Simulation summary

According to PBEsol ΔSCF on r2SCAN+rVV10 geometries, an S atom (in C2H5S; bonded to C, and to Zn of the surface; accepting an H bond from O) of reacted EtSH (split into C2H5S (on Zn) and H (on O)) on bare wurtzite ZnO(10-10) (coverage 0.75 per nm²) (remark: not checked against measurements; other products may be lower) has a S 2p3/2 core-level shift (CLS) referenced to S bonded to H and C in gas-phase C2H5SH of -2.42 eV. At the r2SCAN with semicore states level, an In atom (bonded to 5 O at 2.11 to 2.17 Å) in indium zinc oxide (amorphous, 1 In per 2 Zn) (quenched sample no. 3, free of defects) (remark: such values missed their lab check, which had only other elements; a learned potential made the glass) shows a ¹¹⁵In NMR quadrupolar coupling parameter C_Q of 248 MHz. At the hybrid DFT (HSE06) level, the Ti–H complex ($\mathrm{Ti_{Hf}}$–$\mathrm{H_{i}}$) in o-hafnium oxide (Pca2$_1$, orthorhombic) (charge -3, spin 1, about C1 symmetry, nucleus: Hf with 7 O at 2.05 to 2.22 Å, 3.46 Å from the atom with the most spin) (remark: hardly checked against measurements for such a metal; the electron may be partly the host's own; the isotropic part lacks core polarization) shows an isotropic hyperfine coupling constant of ¹⁷⁷Hf of 4.56 MHz and a ¹⁷⁷Hf anisotropic hyperfine parameter b (A∥ = a + 2b) of -0.14 MHz. At the DFT (r2SCAN) level, sphalerite-type ZnS with Mg occupying 25% of the cation sublattice (zero stress, one Zn$_{36}$Mg$_{12}$S$_{48}$ special quasirandom structure (SQS)) (remark: not checked against measurements) shows a lattice constant a of 5.458 Å. At the optB88-vdW on rev-vdW-DF2 geometries level, an ordered monolayer of the amine C10H6F17N (R-NH2 → RNH2*, R = 1H,1H,2H,2H-perfluorodecyl) on clean Al(111) single-crystal surface (packing density 2.9 molecules/nm², 1 per supercell) (remark: not checked against measurements; a thicker slab binds a little more weakly) shows an energy of reaction per attached molecule starting from the unfunctionalised substrate and the gas (negative if downhill) of -1.87 eV. At the hybrid DFT (HSE06) level, substitutional Au in cubic carbon (Fd$\bar{3}$m, cubic) (N↑ − N↓ equivalent to 3 μB at q = 0 and 2 μB at q = -1) (remark: such values missed their lab check) shows a reorganization energy in charge state 0, from the optimized geometry of charge state -1 of 0.20 eV, a Huang–Rhys factor S for relaxation in charge state 0 from the geometry of charge state -1 of 6.6, an accepting-mode phonon energy ħΩ for charge state 0, along the 0/-1 configuration coordinate of 30 meV, a reorganization energy in charge state -1, from the optimized geometry of charge state 0 of 0.16 eV, a Huang–Rhys factor S for relaxation in charge state -1 from the geometry of charge state 0 of 5.9 and an accepting-mode phonon energy ħΩ for charge state -1, along the 0/-1 configuration coordinate of 28 meV. At the hybrid DFT (HSE06) level, the Al–Sc complex ($\mathrm{Al_{Zr}}$–$\mathrm{Sc_{Zr}}$) in monoclinic zirconia (P2$_1$/c, monoclinic) (charge -1, spin 1/2, about C1 symmetry, nucleus: Zr with 7 O at 2.05 to 2.31 Å, 2.31 Å from the atom with the most spin) (remark: this charge is never the stable one) shows a quadrupolar coupling constant of ⁹¹Zr of -41.6 MHz, a η$_{EFG}$ of 0.64, an atomic spin population (Voronoi partitioning) of -0.011 electrons, an integrated s spin density inside the atomic PAW sphere of -0.002 electrons, a p contribution to the site's PAW-sphere spin magnetisation of -0.001 electrons and a d contribution to the site's PAW-sphere spin magnetisation of -0.008 electrons. According to PW6B95-D3(BJ)//ωB97X-D3(BJ), the protolytic cleavage of a ligand from InF$_3$ by (CH$_3$)$_3$CNH$_2$ yielding In((CH$_3$)$_3$CNH)F$_2$ and HF in the gas phase has a H(products) − H(reactants) at 298 K of 15.6 kJ mol⁻¹.